r²SCAN run on EuAl3(BO3)4 in C2, (110) surface, ending in O over O, B and EuO, from the bulk band edges finished: valence band maximum below the vacuum level = 7.12 eV
HSE run on Ba2Yb(BO3)2Cl in P21/m, (001) surface, ending in Ba over Cl, from the bulk band edges finished: valence band maximum below the vacuum level = 5.54 eV
r²SCAN run on Mg3ZnO4 in P-43m, (210) surface, ending in half a plane of Mg over 2 O, from the bulk band edges finished: valence band maximum below the vacuum level = 5.59 eV
HSE run on indium beta-alumina (InAl11O17), (0001) surface, outermost layer a half-occupied layer of InO, subsurface Al, from the bulk band edges finished: valence band maximum below the vacuum level = 6.17 eV
r²SCAN run on Sr2YTaO6 in P21/c, (10-1) surface, ending in O over O and O, from the bulk band edges finished: valence band maximum below the vacuum level = 6.16 eV
HSE run on (001) monoclinic Fe2InO4 surface in P2/c, #13, outermost layer a half-occupied layer of In, subsurface O, from the bulk band edges finished: valence band maximum below the vacuum level = 5.78 eV
r²SCAN run on (101) chalcopyrite-type CuPN2 surface, outermost layer a half-occupied layer of Cu, subsurface N, from the bulk band edges finished: valence band maximum below the vacuum level = 5.71 eV
r²SCAN+rVV10 run on (010) monoclinic MgCd2Te3 surface in Cc, #9, outermost layer Cd2Te2, subsurface MgCdTe2, from the bulk band edges finished: valence band maximum below the vacuum level = 5.79 eV
HSE run on Ba3SrMo4O16 in P1, (011) surface, ending in 2 O over 2 O and Ba2Mo2, from the bulk band edges finished: valence band maximum below the vacuum level = 7.92 eV
r²SCAN run on VIrGe in F-43m, (311) surface, ending in half a plane of Ir over V, from the bulk band edges finished: valence band maximum below the vacuum level = 4.34 eV
r²SCAN+rVV10 run on (100) tetragonal BiIn2Te4 surface in P4/nnc, #126, outermost layer Te, subsurface Te and BiIn2, from the bulk band edges finished: valence band maximum below the vacuum level = 5.71 eV
r²SCAN run on (311) cubic ErPtSb surface in F-43m, #216, outermost layer Er, subsurface Sb, from the bulk band edges (remark: 4f levels left out) finished: valence band maximum below the vacuum level = 2.86 eV
HSE run on Cu2TiS3 in C2/m, (40-1) surface, ending in CuS over S, from the bulk band edges finished: valence band maximum below the vacuum level = 5.70 eV
r²SCAN+rVV10 run on C8H18Cu3N12O6S2 in P-1, (10-1) surface, ending in N over CuHO, from the bulk band edges finished: valence band maximum below the vacuum level = 6.05 eV
HSE run on farringtonite-type Co3(PO4)2 in P21/c, (011) surface, ending in O (out of PO) over Co, O, P (out of PO) and O, from the bulk band edges finished: valence band maximum below the vacuum level = 7.77 eV
HSE run on dolomite (calcium magnesium dicarbonate), (0001) surface, outermost layer a half-occupied layer of Mg, subsurface CO3, from the bulk band edges finished: valence band maximum below the vacuum level = 7.84 eV
r²SCAN run on Cu5V2O10 in P21/c, (10-2) surface, ending in 0.5 O (out of 2 O) over Cu (out of Cu2O), half a plane of O, Cu, O, half a plane of O, CuO (out of Cu2O), 1.5 O (out of 2 O) and VO, from the bulk band edges finished: valence band maximum below the vacuum level = 5.98 eV
HSE run on Ag4P2S7 in C2/c, (110) surface, ending in S over Ag and 2 S, from the bulk band edges finished: valence band maximum below the vacuum level = 6.48 eV
r²SCAN run on (100) cubic TiFeRhAl surface in F-43m, #216, outermost layer TiAl, subsurface FeRh, from the bulk band edges finished: valence band maximum below the vacuum level = 4.10 eV
r²SCAN+rVV10 run on (001) orthorhombic tin(II) sulfate surface in Pnma, #62, outermost layer 2 O, subsurface Sn and S, from the bulk band edges finished: valence band maximum below the vacuum level = 7.02 eV
r²SCAN+U run on (110) tavorite-type vanadium fluorophosphate surface, outermost layer a half-occupied layer of V, subsurface O, from the bulk band edges finished: valence band maximum below the vacuum level = 8.49 eV
HSE run on (100) beta-cobaltous sulfate surface, outermost layer a half-occupied layer of Co, subsurface 3 O, from the bulk band edges finished: valence band maximum below the vacuum level = 8.39 eV
r²SCAN run on (110) cubic cobalt sulfoantimonide surface in P2_13, #198, outermost layer 2 Sb, subsurface CoSbS, from the bulk band edges finished: valence band maximum below the vacuum level = 4.90 eV
HSE run on (010) triclinic Tl3SbS4 surface in P-1, #2, outermost layer Tl, subsurface S, from the bulk band edges finished: valence band maximum below the vacuum level = 5.12 eV
HSE run on (10-11) rhombohedral diindium trisulfide surface in R-3c, #167, outermost layer S, subsurface In, from the bulk band edges finished: valence band maximum below the vacuum level = 7.21 eV
r²SCAN+rVV10 run on (103) tetragonal Cu2GaAlTe4 surface in I-42m, #121, outermost layer a half-occupied layer of Cu, subsurface Te and Al, from the bulk band edges finished: valence band maximum below the vacuum level = 4.73 eV
r²SCAN run on (101) orthorhombic CaZnO2 surface in Pnma, #62, outermost layer Zn, subsurface O, from the bulk band edges finished: valence band maximum below the vacuum level = 4.58 eV
HSE run on (001) orthorhombic RuSi2 surface in Cmce, #64, outermost layer Ru, subsurface 2 Si, from the bulk band edges finished: valence band maximum below the vacuum level = 4.76 eV
HSE run on CdGeN2 in Pna21, (010) surface, ending in N over CdGe, from the bulk band edges finished: valence band maximum below the vacuum level = 6.58 eV
HSE run on Ba2InAlSe5 in Cmc21, (100) surface, ending in Ba2InAlSe5 over Ba2InAlSe5, from the bulk band edges finished: valence band maximum below the vacuum level = 5.26 eV
HSE run on ErAsTe in Pnma, (001) surface, ending in Er over Te, from the bulk band edges (remark: 4f levels left out) finished: valence band maximum below the vacuum level = 4.62 eV
r²SCAN run on (10-11) trigonal BaCaMgF6 surface in P-31c, #163, outermost layer F (out of BaF2), subsurface Mg and F, from the bulk band edges finished: valence band maximum below the vacuum level = 8.88 eV